At the OFR2 level, NiRh3 in P6_3/mmc shows a maximum on-site magnetic moment of 0.97 μB, a saturation magnetization of 0.59 T, a spin polarization ratio at the Fermi energy (absolute value) of 29 % and a min(E_non-FM) − EFM of 33 meV per magnetic atom.
At the r²SCAN level, CrB-type scandium monosilicide shows an area-weighted mean surface energy from the Wulff construction of 1.294 J/m^2, a relative area of the most exposed facet family in the Wulff construction of 66 %, a flatness of the crystal's equilibrium form of 1.02, an elongation of the equilibrium crystal shape of 1.11, a sphericity of the equilibrium crystal shape of 0.88 and a formation energy ΔEf for a 5 nm crystallite of -0.671 eV per atom.
According to the study of a defect (r2SCAN+rVV10, against HSE06's band edges), the point defect Fe(Bi) in SrBi2O4 in C2/m has a defect formation energy E_f (EF at midgap, most favorable chemical potentials) of 1.29 eV.
At the HSE06 with spin-orbit coupling where it matters, at 300 K level, Ba2Fe2OS2F2 in I4/mmm (carriers: holes) (remark: without spin-orbit coupling) shows a HSE06 hole DOS mass of 14.28 m_0.
At the vdW-DF-cx level, BiGeTe3 in R-3 shows a net magnetization of 0.00 μB per atom.
According to r²SCAN, HfZr4N(20-1) in C2/c has a workfunction of 4.26 eV.
At the HSE level, BaAl4S7 in Pmn2_1 shows a theoretical Eg^dir of 4.36 eV and a bandgap calculated with spin–orbit coupling (SOC) of 4.15 eV.
At the r2SCAN+rVV10 level, RhAu4(121) in I4/m shows an E_surf of 1.44 J/m^2.
At the r²SCAN level, Cs2SiB4O9 in C2 shows a net magnetization of 0.00 μB per atom.
According to the study of a defect (r2SCAN, against HSE06's band edges), the point defect Ni(i) in ZnBeSi2N4 in I-4 has a defect formation energy E_f (EF at midgap, most favorable chemical potentials) of 4.31 eV and an energy to form the interstitial from its elemental reservoir at a mid-gap Fermi level of 3.99 eV.
According to r²SCAN, Fe5Al6 in Immm has a theoretical band gap Eg of 0.00 eV.
According to r2SCAN+rVV10, the (100) surface of In2AlN3 in I-4m2 has an E_surf of 1.94 J/m^2.